Simulation summary

the reaction Ni(PF₃)₄* → Ni(PF₃)₃* + PF₃* on Al/Ni-terminated NiAl(110) precovered with 1.8 CH₃CH(CH₂)CH₃ per nm² (periodic surface cell of 1.64 square nanometres) was studied in harmonic transition-state theory on rev-vdW-DF2 (remark: this method missed its lab check on clean surfaces' barriers; only an estimate, as no saddle converged; may be too fast, as any rise to the separated fragments isn't counted), where its log10 of the forward rate constant in s⁻¹ at 200 °C equals -1.9, its log10 of the forward rate constant in s⁻¹ at 300 °C equals 0.7, its log10 of the forward rate constant in s⁻¹ at 400 °C equals 2.6 and its log10 of the probability of reaction per impinging gas molecule at 300 °C, provided the layer does not block it equals -11.3.
Within harmonic transition-state theory on rev-vdW-DF2, the decomposition of chemisorbed or physisorbed AlH₂ to surface-bound AlH and H on Al/Ru-terminated RuAl(110) (remark: this method missed its lab check on barriers) is found to have a log10 of the forward rate constant in s⁻¹ at 200 °C of 12.9, a log10 of the forward rate constant in s⁻¹ at 300 °C of 13.0, a log10 of the forward rate constant in s⁻¹ at 400 °C of 13.0 and a log10 of the site-normalized backward rate constant in s⁻¹ at unit coverages, 300 °C of 11.8.